Formula	Space group	System	Functional	Average DOS within approximately ±0.4 eV of the Fermi level [states/eV per atom]
rhombohedral Ti3Ni4	R-3	hafnium replacing nickel (HfNi) (14-fold site), sublattice concentration 1/16	HSE12s	0.623
tetragonal Hf2NbAg	P4/mmm	neutral hafnium-on-niobium antisite (HfNb), 32 atoms/cell	HSE06 hybrid DFT	0.836